formula	space group	functional	result
CoMgSi	#62	r2SCAN	modulus of rigidity (G) 65.8 GPa; E 169 GPa; Poisson's coefficient ν 0.28; theoretical density 4.50 g/cm^3; hydrostatic bulk modulus 128 GPa; universal anisotropy 0.16
CsLiMoO4	P63	r2SCAN	m_h* (ab plane) 40 mₑ; c-axis hole effective mass 3.8 mₑ
CdCu2Tl3F9	#164	r2SCAN	net magnetic moment μ 0.13 μ_B/atom
ZrHf2	#139	r2SCAN	width of the hyperbolic region 0.00 eV; average imaginary part of the interband relative permittivity (800–2500 nm) 27
UPtNi2O8	#65	r²SCAN+U	d_NN(Pt–O) 1.92 Å; d_NN(Ni–O) 1.98 Å; d_NN(U–O) 1.98 Å
SnNTe	P21/c	r²SCAN+rVV10	atomic volume 32.2 Å³/atom
telluronevskite (Bi3TeSe2)	#164	r²SCAN+rVV10	EFG tensor eigenvalue V_zz for Te -1.26 ×10²¹ V/m²; Te-site field-gradient asymmetry parameter 0.00
Mn12Sc2P7	#174	r2SCAN	n(Sc 3d) per atom summed over filled states 2.0; centre of gravity of the occupied Sc 3d states with respect to the Fermi energy -2.66 eV; n(Mn 3d) per atom summed over filled states 5.8; centre of gravity of the occupied Mn 3d states with respect to the Fermi energy -2.57 eV; n(P 3p) per atom summed over filled states 4.0; centre of gravity of the occupied P 3p states with respect to the Fermi energy -4.96 eV
Ga11O15N	#1	r2SCAN	n(N 2p) per atom summed over filled states 4.3; DOS-weighted average of E − E_VBM over occupied N 2p states -1.66 eV
K7Ag3O8	P1	r2SCAN	electron effective mass along the c axis 4.8 mₑ; electron effective mass at 19° from the normal to the ac plane 48 mₑ
GaPdDy	#62	r2SCAN	formation energy -0.96 eV/atom
NdMgNi4H7	F-43m	r2SCAN	wavelength of the dip in R(λ) 520 nm; R_min at the reflectivity dip 28 %
Au4La3Si4	#71	r2SCAN	n(La 5d) per atom summed over filled states 2.3; centre of gravity of the occupied La 5d states with respect to the Fermi energy -2.87 eV; n(La 4f) per atom summed over filled states 0.2; centre of gravity of the occupied La 4f states with respect to the Fermi energy -2.20 eV; n(Au 5d) per atom summed over filled states 9.5; centre of gravity of the occupied Au 5d states with respect to the Fermi energy -5.12 eV
IrCaTeO6	#163	r2SCAN	m_h* (ab plane) 2.3 mₑ
C7H7Br	#4	r²SCAN + SOC	valence-band spin splitting 0.00 meV; spin-splitting energy ΔE (CB) 0.00 meV
ScLaO2Te	#63	r2SCAN	ΔE(VB1–VB2) 0.06 eV
Bi3Sr5N	#140	HSE06	calculated bandgap 1.08 eV
AgSn2Sb3	Cc	r²SCAN+rVV10	d_NN(Ag–Sb) 2.68 Å; d_NN(Sn–Sb) 2.80 Å
ScNb2Al4	I4/mmm	r2SCAN	calculated bandgap 0.00 eV
PdTi4N2	#63	r2SCAN	density of states at the Fermi level 0.58 per eV per atom
PuCsCl6	#163	r²SCAN+rVV10	d_NN(Pu–Cl) 2.51 Å; d_NN(Cs–Cl) 3.56 Å
Zn2AuCa2P3	#194	r2SCAN	real permittivity ε′ at 633 nm 14; imaginary part of the dielectric constant at a wavelength of 633 nm 2.2
AgBaTe2	#129	r²SCAN+rVV10	EFG tensor eigenvalue V_zz for Ag 0.22 ×10²¹ V/m²; Ag-site field-gradient asymmetry parameter 0.00; EFG tensor eigenvalue V_zz for Ba -0.75 ×10²¹ V/m²; Ba-site field-gradient asymmetry parameter 0.00; Ba NQCC (absolute value) 4.29 MHz; highest-frequency Ba NQR line 2.15 MHz
Zn2CuSr2P3	#194	r2SCAN	ΔE(VB1–VB2) 0.00 eV